First-principles data

According to RPBE, the (0001) surface of Pt14Te25 (P3) (slab: large) (remark: relaxed again to a c axis 9% longer than its try's) has a RPBE-calculated oxygen adsorption energy ΔE_O* of 1.78 eV. At the RPBE level, the (001) surface of YAu3 (Pmmn) shows a RPBE-calculated oxygen adsorption energy ΔE_O* of 0.73 eV, an energy of adsorption of CO (GGA-RPBE) of -0.45 eV and an O adsorption energy minus CO adsorption energy (RPBE) of 1.18 eV. At the RPBE level, the (110) surface of CuAu2Zn (Fm-3m) shows a RPBE-calculated oxygen adsorption energy ΔE_O* of 1.33 eV, an energy of adsorption of OOH (GGA-RPBE) of 3.84 eV and an O adsorption energy minus OOH adsorption energy (RPBE) of -2.51 eV. At the RPBE level, the (310) surface of Fe2Pd7 (C2/m) shows a RPBE-calculated oxygen adsorption energy ΔE_O* of 0.84 eV.